{"formula": "hydroxylated wurtzite ZnO(0001) surface with 5.6 OH per nm² in bridge sites", "case": "surface Zn atom (bonded to 5 O; 1.1 Å below the adsorbate-free surface's top heavy atom; one of 2 alike) beside intact adsorbed MeOH, coverage 0.92 per nm²", "xc": "PBEsol ΔSCF on r²SCAN+rVV10 geometries", "remark": "the slab has an unscreened polarization field; the slab's own field lowers the top's lines by roughly 0.2 eV against the substrate's; a bond of the surface opens", "Zn 2p3/2 core-level shift with respect to the substrate line [eV]": 0.15}
{"formula": "amorphous InGaZnO4 with a surface OH density of 6.9 nm⁻²", "case": "surface Zn atom (bonded to 4 O, and to O of the adsorbate; 2.4 Å below the adsorbate-free surface's top heavy atom) beside the adsorbed product of the step O-AlCl2* + H2O → O-AlCl(OH)* + HCl (earlier: AlCl3 monomer binds at O-H and loses Cl as HCl), coverage 0.86 per nm²", "xc": "r²SCAN ΔSCF on r²SCAN+rVV10 geometries", "remark": "its lab check passed, but had no case like this; one small patch, and a learned potential made the glass; the surface is metastable, as it has a lower form; the product may have lower forms", "Zn 2p3/2 core-level shift with respect to the substrate line [eV]": -0.10, "Zn 2p3/2 initial-state shift vs. the substrate line [eV]": -0.46, "relaxation contribution to the Zn 2p3/2 chemical shift with respect to the substrate peak [eV]": 0.36}